## MoW2TaS8 (space group Cm)
MGGAC results
density of states within about 0.4 eV of the Fermi level: 0.224 states/eV per atom

## CuRh2Zr (space group P4/mmm), neutral C interstitial defect, 32 atoms per supercell
r2SCAN results
density of states within about 0.4 eV of the Fermi level: 0.370 states/eV per atom

## In2BiO5 (space group C2/c)
BEEF-vdW results
remark: doubtful: the cell's symmetry or starting geometry may have kept it from a lower structure
density of states within about 0.4 eV of the Fermi level: 0.261 states/eV per atom

## CoV7 (space group Im-3m), Zr replacing vanadium (next to 8 V), site fraction 1/28
BEEF-vdW results
density of states within about 0.4 eV of the Fermi level: 1.373 states/eV per atom

## Al12W (space group Im-3)
LDA+SOC results
density of states within about 0.4 eV of the Fermi level: 0.342 states/eV per atom

## Cr2LuLaCSi2 (space group Cmcm)
r²SCAN+rVV10 results
density of states within about 0.4 eV of the Fermi level: 0.688 states/eV per atom
energy of mixing from La2Cr2CSi2 and Lu2Cr2CSi2 in the I4/mmm structure: 29.76 meV/atom

## Nb3S4 (space group P6_3/m)
LDA results
density of states within about 0.4 eV of the Fermi level: 0.451 states/eV per atom

## Ir9HfSc2 (space group P4/mmm)
PBEsol results
density of states within about 0.4 eV of the Fermi level: 0.882 states/eV per atom

## Pt6Ba2GeAs (space group R-3m), P replacing As, site fraction 1/4
r2SCAN results
density of states within about 0.4 eV of the Fermi level: 0.364 states/eV per atom

## Mn4HfSc (space group F-43m)
HSE06 results
density of states within about 0.4 eV of the Fermi level: 0.779 states/eV per atom
spin polarisation near the Fermi level: -53.52 %
largest spin moment on one atom: 3.285 μB

## h-Al2Ti
WC results
density of states within about 0.4 eV of the Fermi level: 0.486 states/eV per atom

## Al2Nb2Ti3 (space group R-3m), neutral Nb-on-Ti antisite (next to 6 Al, 2 Nb and 6 Ti), 28 atoms per supercell
LAK results
density of states within about 0.4 eV of the Fermi level: 0.911 states/eV per atom

## Cu2Ag5 (space group R-3m), Pd replacing Ag (site 1 of 3), site fraction 1/20
GAM results
density of states within about 0.4 eV of the Fermi level: 0.284 states/eV per atom

## PbPdO2 (lead palladium oxide) (space group Imma), neutral Pb-on-Pd antisite, 32 atoms per supercell
r²SCAN+rVV10 results
remark: doubtful: the average over energy may be far from the value at the Fermi level itself, and can even change the other way
density of states within about 0.4 eV of the Fermi level: 0.066 states/eV per atom

## Cu4O3 (space group I4_1/amd), Cr replacing Cu (2-fold site), site fraction 1/16
r²SCAN+rVV10 results
density of states within about 0.4 eV of the Fermi level: 0.231 states/eV per atom
spin polarisation near the Fermi level: -0.59 %
net spin moment of the cell: 11.6 μB

## MoNbO5 (space group P4/nmm)
HSEsol results
density of states within about 0.4 eV of the Fermi level: 0.243 states/eV per atom

## Pt3NiCuAl3 (space group R3), Li substituting for Ni, 1 in 4
PBEsol results
density of states within about 0.4 eV of the Fermi level: 0.415 states/eV per atom

## IrLaGe2Si (space group I4mm), neutral Ir-on-La antisite, 25 atoms per supercell
PBEsol results
density of states within about 0.4 eV of the Fermi level: 0.329 states/eV per atom

## ordered Sn0.1875Ge0.8125 (space group Cm), neutral missing Ge atom (site 7 of 13), 48 atoms per supercell
HSE06 results
remark: doubtful: a label or description may not fit the structure that was computed
density of states within about 0.4 eV of the Fermi level: 0.134 states/eV per atom

## Sc8Se (space group P-62m), neutral Sc self-interstitial, 27 atoms per supercell
vdW-DF3-opt2 results
density of states within about 0.4 eV of the Fermi level: 1.275 states/eV per atom

## Ni4Zr3Si2 (space group P31m), neutral missing Zr atom, 27 atoms per supercell
PBEsol results
density of states within about 0.4 eV of the Fermi level: 0.780 states/eV per atom

## Sn4GaAu5 (space group P1), In replacing Sn (site 2 of 4), site fraction 1/12
r2SCAN results
density of states within about 0.4 eV of the Fermi level: 0.371 states/eV per atom

## Al2CuAg3 (space group P3m1)
HSE12s results
density of states within about 0.4 eV of the Fermi level: 0.249 states/eV per atom

## AlPd5Ag (space group P1)
PBEsol results
density of states within about 0.4 eV of the Fermi level: 0.682 states/eV per atom
energy of mixing from Ag6Al and Pd6Al in the R-3 structure: -25.84 meV/atom

## Y5Te (space group P4/mmm)
LDA results
density of states within about 0.4 eV of the Fermi level: 1.413 states/eV per atom

## Cu6BiO8 (space group Fm-3m)
HSE06 results
density of states within about 0.4 eV of the Fermi level: 0.423 states/eV per atom

## Sc4Ru3In (space group P4/mmm), neutral Sc vacancy, 32-atom cell
HSE06 results
density of states within about 0.4 eV of the Fermi level: 0.451 states/eV per atom

## A15 V3Au (space group Pm-3n)
r²SCAN+SOC results
density of states within about 0.4 eV of the Fermi level: 1.332 states/eV per atom

## ScAuSi (space group P-6m2), neutral Au-on-Sc antisite (site 2 of 2), 24-atom cell
PBEsol results
remark: doubtful: the average over energy may be far from the value at the Fermi level itself, and can even change the other way
density of states within about 0.4 eV of the Fermi level: 0.312 states/eV per atom

## Sn3Au3CuIn2 (space group P3m1), neutral missing In atom (4-fold site), 36 atoms per supercell
HISS results
density of states within about 0.4 eV of the Fermi level: 0.315 states/eV per atom

## Zn2Mg2BaGe2 (space group R-3m), Si replacing Ge, site fraction 1/8
PBEsol results
remark: doubtful
density of states within about 0.4 eV of the Fermi level: 0.266 states/eV per atom

## D022 VAl3 (space group I4/mmm), Sc substituting for Al (site 1 of 2), 1 in 27
r2SCAN results
remark: doubtful: the average over energy may be far from the value at the Fermi level itself, and can even change the other way
density of states within about 0.4 eV of the Fermi level: 0.305 states/eV per atom